First-principles data

r2SCAN+U+rVV10 run on CsPbMn2Cl8 (P-3) finished: me* = 1.30 m_0
r2SCAN run on Ag6InGa (P4/mmm) finished: zz component of the In electric-field-gradient tensor in its principal axis system = 1.23 ×10²¹ V/m², ηQ(In) = 0.00, magnitude of CQ(In) = 23.0 MHz, highest ν_NQR(In) = 3.83 MHz, zz component of the Ga electric-field-gradient tensor in its principal axis system = 0.76 ×10²¹ V/m², ηQ(Ga) = 0.00
r2SCAN run on Hf2Zn2In (P4/mbm) finished: ΔHf = -0.28 eV per atom
r2SCAN run on Sr10Si10O (Immm) finished: average Bader volume of Sr = 20.7 Å^3, average Bader volume of Si = 33.3 Å^3, average Bader volume of O = 16.2 Å^3
r2SCAN run on Ta2Rh3Pt4 (C2/m) finished: K0 = 280 GPa
r2SCAN run on Pt6In2B (Fm-3m) finished: perceptual lightness L* = 83, CIE a* = 1, CIELAB b* = 5, metric chroma C*ab = 5
r2SCAN run on Ca3Cu4Si4 (Immm) finished: average Bader charge of Ca = 1.35 e, average Bader charge of Cu = -0.27 e, average Bader charge of Si = -0.74 e
r2SCAN run on NbVMo14 (Cmmm) finished: Im ε_inter at ħω = 3 eV = 23, Im ε_inter at ħω = 5 eV = 19